Simulation summary

According to r2SCAN+rVV10, tetragonal Sr₂Ca₄Sb₃F₂ in I4/mmm, No. 139 has a principal component of the electric field gradient at the strontium site of -0.55 ×10²¹ V/m², an EFG asymmetry (Sr) of 0.00, a Sr quadrupolar coupling magnitude of 4.03 MHz, a highest NQR transition frequency for Sr of 0.672 MHz, a principal component of the electric field gradient at the calcium site of 2.07 ×10²¹ V/m² and an EFG asymmetry (Ca) of 0.01.
At the DFT (r2SCAN) level, orthorhombic YBi₂IrO₈ in Cmmm, No. 65 shows a principal component of the electric field gradient at the yttrium site of 12.8 ×10²¹ V/m², an EFG asymmetry (Y) of 0.14, a principal component of the electric field gradient at the bismuth site of 14.1 ×10²¹ V/m², an EFG asymmetry (Bi) of 0.75, a Bi quadrupolar coupling magnitude of 144 MHz and a highest NQR transition frequency for Bi of 22.8 MHz.
According to r2SCAN+rVV10, CsLuZnTeSe2 in Cmcm has a principal component of the electric field gradient at the cesium site of -4.42 ×10²¹ V/m², an EFG asymmetry (Cs) of 0.93, a Cs quadrupolar coupling magnitude of 0.366 MHz, a highest NQR transition frequency for Cs of 0.071 MHz, a principal component of the electric field gradient at the lutetium site of 11.9 ×10²¹ V/m² and an EFG asymmetry (Lu) of 0.32.
According to r2SCAN+rVV10, orthorhombic K₃NbS₄ in Pnma, No. 62 has a principal component of the electric field gradient at the niobium site of -1.50 ×10²¹ V/m², an EFG asymmetry (Nb) of 0.79, a Nb quadrupolar coupling magnitude of 11.6 MHz and a highest NQR transition frequency for Nb of 1.83 MHz.
At the DFT (r2SCAN) level, triclinic Ba₃Pb₂BiO₉ in P1̄, No. 2 shows a principal component of the electric field gradient at the bismuth site of -1.03 ×10²¹ V/m², an EFG asymmetry (Bi) of 0.95, a Bi quadrupolar coupling magnitude of 10.5 MHz and a highest NQR transition frequency for Bi of 1.62 MHz.
At the DFT (r2SCAN) level, tetragonal HfZn₈ in I4/mmm, No. 139 shows a principal component of the electric field gradient at the hafnium site of -0.97 ×10²¹ V/m², an EFG asymmetry (Hf) of 0.00, a Hf quadrupolar coupling magnitude of 79.0 MHz and a highest NQR transition frequency for Hf of 16.9 MHz.
At the r2SCAN+U level, monoclinic SrMn₄O₈ in C2/m, No. 12 shows a principal component of the electric field gradient at the strontium site of -13.8 ×10²¹ V/m², an EFG asymmetry (Sr) of 0.18, a Sr quadrupolar coupling magnitude of 102 MHz and a highest NQR transition frequency for Sr of 16.9 MHz.
According to r2SCAN+rVV10, rhombohedral BaPb₂Sb₂ in R3̄m, No. 166 has a principal component of the electric field gradient at the antimony site of -10.1 ×10²¹ V/m², an EFG asymmetry (Sb) of 0.00, a Sb quadrupolar coupling magnitude of 132 MHz and a highest NQR transition frequency for Sb of 39.6 MHz.
At the DFT (r2SCAN) level, tetragonal strontium yttrium tantalate in I4/m, No. 87 shows a principal component of the electric field gradient at the strontium site of -8.21 ×10²¹ V/m², an EFG asymmetry (Sr) of 0.00, a Sr quadrupolar coupling magnitude of 60.5 MHz, a highest NQR transition frequency for Sr of 10.1 MHz, a principal component of the electric field gradient at the yttrium site of -0.97 ×10²¹ V/m² and an EFG asymmetry (Y) of 0.00.
According to DFT (r2SCAN), monoclinic La₄MgCo in C2/c, No. 15 has a principal component of the electric field gradient at the magnesium site of -0.98 ×10²¹ V/m², an EFG asymmetry (Mg) of 0.48, a Mg quadrupolar coupling magnitude of 4.73 MHz, a highest NQR transition frequency for Mg of 1.36 MHz, a principal component of the electric field gradient at the cobalt site of -4.94 ×10²¹ V/m² and an EFG asymmetry (Co) of 0.07.
According to DFT (r2SCAN), Mg2Zn3Ge in R-3m has a principal component of the electric field gradient at the magnesium site of 0.28 ×10²¹ V/m², an EFG asymmetry (Mg) of 0.00, a Mg quadrupolar coupling magnitude of 1.34 MHz, a highest NQR transition frequency for Mg of 0.401 MHz, a principal component of the electric field gradient at the zinc site of 4.38 ×10²¹ V/m² and an EFG asymmetry (Zn) of 0.29.
At the r2SCAN+U level, monoclinic MgCoCm₂O₆ in P2₁/c, No. 14 shows a principal component of the electric field gradient at the magnesium site of -0.177 ×10²¹ V/m², an EFG asymmetry (Mg) of 0.93, a Mg quadrupolar coupling magnitude of 0.851 MHz, a highest NQR transition frequency for Mg of 0.228 MHz, a principal component of the electric field gradient at the cobalt site of 14.3 ×10²¹ V/m² and an EFG asymmetry (Co) of 0.20.
According to DFT (r2SCAN), SrCuAs2 in P4/nmm has a principal component of the electric field gradient at the strontium site of -1.32 ×10²¹ V/m², an EFG asymmetry (Sr) of 0.00, a Sr quadrupolar coupling magnitude of 9.74 MHz, a highest NQR transition frequency for Sr of 1.62 MHz, a principal component of the electric field gradient at the copper site of 1.67 ×10²¹ V/m² and an EFG asymmetry (Cu) of 0.00.
At the r2SCAN+rVV10 level, monoclinic TiGeTe₆ in C2/m, No. 12 shows a principal component of the electric field gradient at the titanium site of -3.97 ×10²¹ V/m², an EFG asymmetry (Ti) of 0.05, a Ti quadrupolar coupling magnitude of 23.7 MHz, a highest NQR transition frequency for Ti of 5.08 MHz, a principal component of the electric field gradient at the germanium site of -11.1 ×10²¹ V/m² and an EFG asymmetry (Ge) of 0.12.
According to DFT (r2SCAN), orthorhombic Ba₂Zn₅Ge₃ in Ibam, No. 72 has a principal component of the electric field gradient at the barium site of 3.77 ×10²¹ V/m², an EFG asymmetry (Ba) of 0.04, a Ba quadrupolar coupling magnitude of 21.5 MHz and a highest NQR transition frequency for Ba of 10.7 MHz.
At the DFT (r2SCAN) level, trigonal K₂Ca₂Si₂O₇ in P3̄1m, No. 162 shows a principal component of the electric field gradient at the potassium site of -3.51 ×10²¹ V/m², an EFG asymmetry (K) of 0.00, a K quadrupolar coupling magnitude of 5.12 MHz, a highest NQR transition frequency for K of 2.56 MHz, a principal component of the electric field gradient at the calcium site of -0.78 ×10²¹ V/m² and an EFG asymmetry (Ca) of 0.00.
At the r2SCAN+rVV10 level, ScInSn2Cl8 in P-1 shows a principal component of the electric field gradient at the scandium site of 2.25 ×10²¹ V/m², an EFG asymmetry (Sc) of 0.66, a Sc quadrupolar coupling magnitude of 12.0 MHz, a highest NQR transition frequency for Sc of 2.45 MHz, a principal component of the electric field gradient at the indium site of -4.52 ×10²¹ V/m² and an EFG asymmetry (In) of 0.21.
According to DFT (r2SCAN), rhombohedral K₂SrBe₂F₈ in R3̄m, No. 166 has a principal component of the electric field gradient at the potassium site of -1.64 ×10²¹ V/m², an EFG asymmetry (K) of 0.00, a K quadrupolar coupling magnitude of 2.40 MHz, a highest NQR transition frequency for K of 1.20 MHz, a principal component of the electric field gradient at the strontium site of -10.0 ×10²¹ V/m² and an EFG asymmetry (Sr) of 0.00.
At the r2SCAN+rVV10 level, triclinic C₁₅H₁₅NO₃S in P1̄, No. 2 shows a principal component of the electric field gradient at the nitrogen site of -8.46 ×10²¹ V/m², an EFG asymmetry (N) of 0.44, a N quadrupolar coupling magnitude of 4.18 MHz, a highest NQR transition frequency for N of 3.60 MHz, a principal component of the electric field gradient at the sulfur site of 5.83 ×10²¹ V/m² and an EFG asymmetry (S) of 0.27.
According to DFT (r2SCAN), Sr2BN2Br in R-3m has a principal component of the electric field gradient at the bromine site of 2.92 ×10²¹ V/m², an EFG asymmetry (Br) of 0.00, a Br quadrupolar coupling magnitude of 21.8 MHz and a highest NQR transition frequency for Br of 10.9 MHz.
At the DFT (r2SCAN) level, tetragonal CsAgF₃ in I4/mcm, No. 140 shows a principal component of the electric field gradient at the cesium site of -0.28 ×10²¹ V/m², an EFG asymmetry (Cs) of 0.00, a Cs quadrupolar coupling magnitude of 0.023 MHz, a highest NQR transition frequency for Cs of 0.005 MHz, a principal component of the electric field gradient at the silver site of -10.8 ×10²¹ V/m² and an EFG asymmetry (Ag) of 0.19.
At the r2SCAN+rVV10 level, rhombohedral Ca₃Y₃MnSe₈ in R3̄m, No. 166 shows a principal component of the electric field gradient at the calcium site of 0.66 ×10²¹ V/m², an EFG asymmetry (Ca) of 0.68, a Ca quadrupolar coupling magnitude of 0.654 MHz, a highest NQR transition frequency for Ca of 0.133 MHz, a principal component of the electric field gradient at the yttrium site of 2.42 ×10²¹ V/m² and an EFG asymmetry (Y) of 0.39.
At the r2SCAN+rVV10 level, monoclinic Ba₂SrCa₃Te₆ in C2/m, No. 12 shows a principal component of the electric field gradient at the barium site of -1.60 ×10²¹ V/m², an EFG asymmetry (Ba) of 0.28, a Ba quadrupolar coupling magnitude of 9.10 MHz, a highest NQR transition frequency for Ba of 4.61 MHz, a principal component of the electric field gradient at the strontium site of -0.72 ×10²¹ V/m² and an EFG asymmetry (Sr) of 0.43.
At the r2SCAN+rVV10 level, rhombohedral LaMg₃Bi₃ in R3̄, No. 148 shows a principal component of the electric field gradient at the lanthanum site of 0.30 ×10²¹ V/m², an EFG asymmetry (La) of 0.00, a La quadrupolar coupling magnitude of 1.51 MHz, a highest NQR transition frequency for La of 0.324 MHz, a principal component of the electric field gradient at the magnesium site of -0.37 ×10²¹ V/m² and an EFG asymmetry (Mg) of 0.10.